DFT results

crystal; space group; case; theory; remark; result
Ir adatom on fcc Ir(210); -; surface reconstruction not considered; r2SCAN + transition-state theory with r2SCAN vibrations; "this method missed its lab check; this ideal face wouldn't be stable in equilibrium"; log10 D_defect (cm²/s) at 300 °C, ⊥ [001] -15.9
tetragonal tungsten silicide; I4/mmm, tetragonal; V_Si defect; RPBE + transition-state theory with r2SCAN vibrations; the same calculation in r2SCAN missed its lab check on diffusion in compounds; lg D of the defect itself, ⊥ c, 300 °C, D in cm² s⁻¹ -7.3